Calculated properties

crystal  theory  remark  result
a-ZrO2 covered by Sc3Hf  r2SCAN  a learned potential made the glass  work function of the parted electrode 3.14 eV; unrelaxed work of separation 4.53 J/m²
CdS(0001)A (P6_3mc)/Sb2Te3(0001) (R-3m) heterojunction  r2SCAN+rVV10 with HSE06 band edges  -  valence offset (film less substrate) -1.51 eV; conduction offset (film less substrate) 0.472 eV
Cmce KO(111) on P-1 In4Sn3O12(001)  r2SCAN+rVV10  -  work of separation 1.01 J/m²; shortest distance across 2.12 Å; interface dipole -3.49 eV
AlF3(10-14) (R-3c)/SrTiO3(110) (Pm-3m) heterojunction  r2SCAN+rVV10 with HSE06 band edges  -  valence offset (film less substrate) -2.98 eV; conduction offset (film less substrate) 4.43 eV
PtGe(011) (Pnma) contact on GeSe(100) (Pnma)  r2SCAN+rVV10 with HSE06 band edges  this method failed a lab check: a barrier's change between two metals on one substrate  electron barrier 0.734 eV; hole barrier 0.598 eV
SiS2(010) (Ibam)/AgLaOS(001) (P4/nmm) heterojunction  r2SCAN+rVV10 with HSE06 band edges  -  valence offset (film less substrate) -2.94 eV; conduction offset (film less substrate) -1.45 eV
HfS3(001) (P2_1/m)/MgSe2(110) (Pa-3) heterojunction  r2SCAN+rVV10 with HSE06 band edges  -  valence offset (film less substrate) -1.07 eV; conduction offset (film less substrate) -1.80 eV
Fd-3m YNi2(110) on Pnma ScAlO3(100)  r2SCAN+rVV10 with HSE06 band edges  this method failed a lab check: a barrier's change between two metals on one substrate  electron barrier 1.98 eV; hole barrier 4.55 eV
Ta2O5(110) (C2/c) on top of CuInSe2(101) (I-42d), coincidence cell 2  r2SCAN+rVV10  -  work of separation 0.728 J/m²; shortest distance across 2.07 Å; interface dipole -0.879 eV
P4/nmm TmOI(001) on I-42d CuGaS2(110)  r2SCAN+rVV10  -  work of separation 0.232 J/m²; shortest distance across 3.66 Å; interface dipole -0.187 eV
OsAl2(001) (I4/mmm)/BaS(100) (Fm-3m) heterojunction, coincidence cell 2  r2SCAN+rVV10 with HSE06 band edges  -  valence offset (film less substrate) 2.07 eV; conduction offset (film less substrate) 0.0364 eV
PtTeSe on MoTeSe  r2SCAN+rVV10  -  binding energy 16.4 meV/Å²; spacing 3.43 Å; interface dipole 0.0905 eV